the reaction Mo(N(CH3)2)4(NH)* → Mo(N(CH3)2)3(NH)* + N(CH3)2* on Mo/N-terminated β-Mo2N(001) by r2SCAN+rVV10//rev-vdW-DF2 (remark: the same calculation in rev-vdW-DF2 missed its lab check) => activation energy (E$_a$) relative to the adsorbed reactant state 0.36 eV
fluorinated β-Ga2O3(010), with 11.6 F per nm², ligand transfer F* + HCl → Cl* + HF, which hands Cl to a top Ga atom (originally bonded to 3 F and 2 O), 1.37 nm² cell by r2SCAN+rVV10 (remark: this method missed its lab check on barriers; a higher saddle may lie on the way; the saddle covers only a later part of the step; the saddle may be that of another motion; the surface is metastable, as it has a lower form) => activation energy from the initial state 0.10 eV, transition-state energy relative to the separated reactants -0.74 eV, overall barrier height with desorption, max(E$_j$ − E$_i$) for state j after state i 1.16 eV
an isolated pair of neutral Xe and Re atoms, lowest electronic state found, relative to the separate atoms by scalar-relativistic ωB97M-V (remark: not checked against measurements; lacks spin-orbit coupling, which matters here) => interaction energy at a separation of 1.2 Å 142.8 eV, interaction energy at a separation of 1.3 Å 96.39 eV, interaction energy at a separation of 1.4 Å 65.17 eV, interaction energy at a separation of 1.5 Å 44.05 eV, interaction energy at a separation of 1.6 Å 29.99 eV, interaction energy at a separation of 1.8 Å 14.21 eV
the gas-phase dissociative ionization e⁻ + Ta(NtBu)(NH2)3 → Ta(NH2)3 + NtBu⁺ (rearranged) + 2 e⁻ by ωB97M-V//ωB97X-D3(BJ) (remark: not checked against measurements) => E$_{th}$ (thermochemical, 0 K) 12.05 eV
layered hexagonal phase of ZnO with a magnesium cation fraction of 50%, constrained to stay flat, in-plane cell vectors of the wurtzite phase's (0001) plane scaled by +1% biaxial strain, one special quasi-random Zn$_{24}$Mg$_{24}$O$_{48}$ cell by PBEsol (remark: not checked against measurements) => total energy difference with respect to the wurtzite-phase film 119.2 meV per formula unit
hydroxylated cubic bixbyite In$_2$O$_3$(111) with 3.4 bridging OH groups per nm², reaction OH* + aniline → NHPh* + H2O (surface group's replacement), 1.78 nm² supercell by r2SCAN+rVV10 (remark: not checked against measurements) => pre-reaction adsorption energy, negative when bound -1.66 eV, best-site reaction energy including product desorption, from separated reactants to separated products (best of the sites found) -0.31 eV
wurtzite gallium mononitride (P6$_3$mc), N interstitial ($\mathrm{N_{i}}$), charge 0, Cs symmetry, local vibrational mode: the 3rd highest of 4, in a phonon gap by RPBE at r2SCAN's lattice (remark: its lab check passed, but had no case like this) => harmonic frequency 437 cm^-1
reaction Ru(acac)(CO)2* → Ru(CO)2* + acac* on Ru/Si-terminated CsCl-type RuSi(110), acac: acetylacetonate by harmonic transition-state theory on optB88-vdW//rev-vdW-DF2 (remark: the same calculation in rev-vdW-DF2 missed its lab check on barriers; the saddle is mainly another motion than the bond's breaking) => log10 of the forward rate constant in s⁻¹ at 200 °C -1.7, log10 of the forward rate constant in s⁻¹ at 300 °C 0.9, log10 of the forward rate constant in s⁻¹ at 400 °C 2.7, log10 of the reverse reaction rate per site in s⁻¹ at unit coverages and 300 °C 3.8
gas-phase oxidative addition of HI to PtCl2(CO) to form PtHCl2I(CO) by r2SCAN-D4//ωB97X-D3(BJ) (remark: the same calculation in ωB97M-V missed its lab check on transition metals' reaction enthalpies; a species has a lower, rearranged form) => Δ$_r$H(298 K) -45.2 kJ mol⁻¹
amorphous Si3N4, reaction Si-N + H2 → Si-H + H-N of one molecule with one Si-N bond, mean over 3 typical bonds by r2SCAN+rVV10 (remark: this method missed its lab check on reaction energies; a learned potential made the glass; many such bonds gave no path; at some sites the attacked bond doesn't fully break) => product-state energy with the free molecule plus empty glass as the zero of energy (negative = more stable) 1.25 eV
diamond cubic Si (Fd-3m), Ge on Si's site next to Zn on Si's site, charge 0, spin 1, about Cs symmetry, nucleus: Si with 3 Si at 2.35 to 2.36 Å and 1 Ge at 2.40 Å, 2.4 Å from the atom with the most spin, mean of 2 alike by HSE06 (remark: the ground state is unsure; the isotropic part lacks core polarization) => eigenvalue of A(²⁹Si) closest to zero 1.10 MHz, middle principal silicon-29 HFC value by magnitude 1.63 MHz, largest-magnitude principal component of A(²⁹Si) -6.74 MHz
a-InGaZnO (In:Ga:Zn = 1:2:1) with one O atom replaced by N, O site, original bond lengths 1.84 Å (Ga), 1.92 Å (Zn), 2.10 Å (In) by HSE06 (relaxed in HSE06) (remark: a learned potential made the glass; not checked against measurements, and a related check on crystals missed; one site in one model; includes a lasting rearrangement of the glass) => incorporation energy of ½N$_2$ into the O vacancy (initial charge 0, final charge -1, Fermi energy at the CBM, negative if exothermic) -0.04 eV, incorporation energy of ½N$_2$ into the O vacancy (initial charge +2, final charge -1, Fermi energy at the CBM, negative if exothermic) -0.19 eV
intermediate in the aqueous cleavage of the Si-O bond of Si(OSiH3)(OH)2-OSiH3 (a cluster model of SiO2) by HO2⁻ (keeping its O-O bond), 3 further explicit waters, etchant at 1 mol/L, associative path; at this point: adduct by B3LYP-D4/C-PCM => r(Si–O_leaving) 1.740 Å
Al impurity at the bcc Mo Σ5 (310)[001] symmetric tilt GB, occupying Mo lattice sites, 6.37 solutes per nm² by PBEsol + Landauer transport (remark: the same calculation in r2SCAN missed its lab check on pure metals' clean boundaries; the solute changed the boundary's structure; may not be converged) => RA_doped − RA_clean 0.887 fΩ m², Sharvin-corrected specific resistance 1.53 fΩ m², average reflection probability R 65.9 %, Landauer conductance divided by cross-sectional area 0.4319 ×10¹⁵ S/m²
cobalt metal (Co) (Fm$\bar{3}$m), freestanding (100) thin film (t = 0.52 nm), 3 monolayers by r2SCAN on rescaled PBEsol geometries => Fermi-level DOS per atom 0.735 states/(eV atom)
the gas-phase reaction IrCp(CO)(CNMe) → IrCp(CNMe) + CO, CNMe: methyl isocyanide by a collision-limit estimate on r2SCAN-D4//PBE0-D3(BJ) (remark: not checked against measurements; a ground state's spin is unsure) => log10 of an upper bound on the high-pressure rate constant in s⁻¹ at 200 °C -14.6, log10 of an upper bound on the high-pressure rate constant in s⁻¹ at 300 °C -8.8, log10 of an upper bound on the high-pressure rate constant in s⁻¹ at 400 °C -4.6
gaseous CHCl=CHCl, name: (Z)-1,2-dichloroethylene by CCSD(T)//ωB97X-D3(BJ) => vertical IP 9.88 eV
baddeleyite-type hafnium(IV) oxide, H-N pair ($\mathrm{H_{i}}$–$\mathrm{N_{O}}$), charge -1, spin 1/2, on the O site with 3 Hf at a mean 2.08 Å, about C1 symmetry, nucleus: Hf with 7 O at 2.08 to 2.25 Å, 3.26 Å from the atom with the most spin by r2SCAN on HSE06 geometries (remark: this charge is never the stable one) => net unpaired spin inside the atomic Voronoi polyhedron 0.156 electrons
aqueous cleavage of the Ga-O bond of Ga(OH)2(H2O)-OGa(OH)2(H2O) (a cluster model of Ga2O3) by oxalic acid, 3 additional explicit water molecules, 1 M etchant, pathway in which the metal first binds the incoming group by ωB97M-V/SMD//B3LYP-D4 (remark: this method missed its lab check; the metal has fewer neighbors than in many solids, so may react far more easily than its film; the metal may hold too few waters; ωB97M-V's barriers on metals are below measured ones; forms with a further bridge, which can be much lower, were left out) => gas-phase electronic component of the free-energy barrier at 25 °C 73.3 kJ mol⁻¹, continuum solvation component of the Gibbs free energy barrier at 25 °C -8.3 kJ mol⁻¹, zero-point energy contribution to the Gibbs free energy of activation at 25 °C -5.6 kJ mol⁻¹, thermal enthalpy contribution to the Gibbs free energy of activation at 25 °C -2.6 kJ mol⁻¹, entropic barrier −TΔS‡ at 25 °C 3.8 kJ mol⁻¹
a Si dangling bond (backed by three N) with added S near the interface of SiO2 on Si3N4, 2.0 Å into the amorphous Si3N4 from interface 1 by HSE06 (remark: one site in one model; shallow levels aren't counted; a lower structure may be missing; the passivant also bonds to other atoms) => thermodynamically stable charge state with E$_F$ at the valence band maximum of amorphous Si$_3$N$_4$ 1 e, q at E$_F$ = E$_{CBM}$ of amorphous Si$_3$N$_4$ -1 e
a-InGaZnO$_4$ (low density, 5.24 g/cc), Zn atom (bonded to 4 O; 3.61 Å from the defect) at an O vacancy holding one H (charge -1; as H on metal; the missing O was bonded to 2 Ga and 1 Zn; nearest metals Ga at 2.0 Å, Ga at 2.2 Å, In at 2.6 Å, Zn at 2.6 Å and Ga at 3.3 Å) by r2SCAN (remark: not checked against measurements; a learned potential made the glass; it may ionize in a larger cell; metals trap two of the electrons, and in HSE06 such forms are almost never as stable as charge +1; without the cell's charged background, about 0.2 eV higher per unit of positive charge; with the core hole its sign may differ) => Zn 1s BE shift (initial state only) vs. mean Zn BE of the defect-free film 0.20 eV, initial-state Zn 1s core-level binding energy shift relative to the same atom in the defect-free structure 0.11 eV
corundum (aluminum(III) oxide), Al-site Cu ($\mathrm{Cu_{Al}}$), charge +1, spin 1/2, about C1 symmetry, nucleus: O with 1 Cu at 1.86 Å and 3 Al at 1.90 to 2.05 Å, 1.86 Å from the atom with the most spin by HSE06 => oxygen-17 hyperfine interaction tensor eigenvalue closest to zero 3.70 MHz, principal component of A(¹⁷O) with the second-largest magnitude -11.4 MHz, ¹⁷O A-tensor eigenvalue of largest magnitude -14.4 MHz, core contribution to the ¹⁷O Fermi contact term -4.50 MHz
single Cu adatom at an Ti-substituted A-type step of Cu(111), with every second edge atom replaced by Ti by transition-state theory on r2SCAN+rVV10 with PBEsol's prefactor (remark: this method missed its lab check on barriers; the added element's arrangement is assumed; only a scale, as the barrier is under 3 kT) => k$_{terrace}$ per path for hopping (T = 25 °C) 3.7e+11 s⁻¹, k$_{terrace}$ per path for hopping (T = 100 °C) 5.2e+11 s⁻¹, k$_{terrace}$ per path for hopping (T = 250 °C) 7.6e+11 s⁻¹, k$_{terrace}$ per path for hopping (T = 400 °C) 9.5e+11 s⁻¹
Y,Sc-codoped polar orthorhombic (Pca2_1) HfO$_2$ with Y on 6.25% and Sc on 6.25% of the cation sites and compensating vacancies on 3.12% of the O sites, stress-free, one Hf$_{28}$Y$_2$Sc$_2$O$_{62}$ SQS, homogeneous ferroelectric reversal along the tetragonal-mediated path by r2SCAN+rVV10 => transition-state volume per cation 33.29 Å3, computed band gap (at the transition state) 4.56 eV